DFT results

Crystal & Symmetry & System & Theory & Remark & ΔP_min, lowest principal value of the transition-state elastic dipole tensor less the orientational average of the ground-state one (P > 0 for expansion) [eV] & Second-largest eigenvalue of the migration dipole tensor P_sad − ⟨P_gs⟩, ground state averaged over its orientations, positive sign for dilation [eV] & Maximum eigenvalue of the elastic dipole difference P_saddle − ⟨P_gs⟩, with ⟨ ⟩ the average over orientations (positive = expansive) [eV] \\
\hline
2H-aluminium nitride & - & Pd interstitial migration, path: the lowest for long-range travel within one plane, charge 0 & DFT (r2SCAN) & not checked against measurements & 0.6 & 3.2 & 8.2 \\
zinc-blende ZnS & - & F interstitial migration, path: the lowest for long-range travel, charge -1 & DFT (r2SCAN) & not checked against measurements & -4.6 & -2.4 & 3.6 \\
4H-carborundum & - & Sn interstitial migration, path: the lowest for long-range travel within one plane, charge +2 & DFT (r2SCAN) & a rival form or path lies close; not checked against measurements & -8.1 & -2.4 & 20.5 \\
monoclinic ZrO2 & P21/c & Sn migration by the vacancy mechanism, path: the lowest for long-range travel along one line, on Zr's site, paired with a vacancy of Zr, charge -4 & hybrid DFT (HSE06) & a rival form or path lies close; not checked against measurements & -10.4 & 3.9 & 8.4 \\
wurtzite zinc(II) oxide & P63mc, #186 & Na interstitial migration, path: the lowest for long-range travel within one plane, charge +1 & DFT (PBEsol) & a rival form or path lies close; not checked against measurements & 1.5 & 1.6 & 10.7 \\
HfO2 (hafnium dioxide) & Pca21, #29 & He interstitial migration, path: the lowest for long-range travel along one line, charge 0 & DFT (PBEsol) & a rival form or path lies close; not checked against measurements & -2.5 & 4.8 & 13.9 \\
InGaZnO4 (indium gallium zinc oxide) & P2/m, #10 & Be interstitial migration, with its cations ordered, path: the lowest for long-range travel along one line, charge +2 & hybrid DFT (HSE06) & a rival form or path lies close; not checked against measurements & -0.7 & 6.3 & 7.1 \\
anatase titania & - & Co interstitial migration, path: the lowest for long-range travel, charge +3 & DFT (PBEsol) & a rival form or path lies close; the supercell may bias an open shell's anisotropy; not checked against measurements & -0.2 & 1.7 & 3.9 \\
diamond cubic elemental silicon & Fd-3m, #227 & C interstitial migration, path: the lowest for long-range travel, charge 0 & hybrid DFT (HSE06) & the same calculation in r2SCAN missed its lab check & -13.2 & -0.3 & 4.0 \\
zircon-type ZrSiO4 & - & Cu interstitial migration, path: the lowest for long-range travel along one line, charge +1 & DFT (r2SCAN) & not checked against measurements & -0.2 & 0.5 & 0.7 \\
BN & F-43m & H migration by the interstitial mechanism, path: the lowest for long-range travel, charge +1 & DFT (PBEsol) & not checked against measurements & -6.0 & -3.0 & -1.2 \\
fcc platinum & - & diffusion of Pt-site Zr via Pt vacancies, path: the lowest for long-range travel & DFT (PBEsol) & a rival form or path lies close; this method missed its lab check & -1.3 & 2.5 & 10.3 \\
beta-trisilicon tetranitride & - & diffusion of N-site S via N vacancies, path: the lowest for long-range travel, charge +2 & hybrid DFT (HSE06) & a rival form or path lies close; not checked against measurements & -14.0 & -6.7 & 29.8 \\
MgO (magnesia) & Fm-3m, #225 & N interstitial migration, path: the lowest for long-range travel, charge -1 & DFT (PBEsol) & a rival form or path lies close; not checked against measurements & -6.9 & 0.6 & 10.4 \\
bromellite (beryllia) & - & H interstitial migration, path: the lowest for long-range travel within one plane, charge +1 & DFT (r2SCAN) & a rival form or path lies close; not checked against measurements & -5.2 & -3.0 & 1.5 \\
W & Im-3m & Ru migration by the vacancy mechanism, path: the lowest for long-range travel, on W's site, paired with a vacancy of W & DFT (PBEsol) & this method missed its lab check & -4.8 & 3.3 & 3.3 \\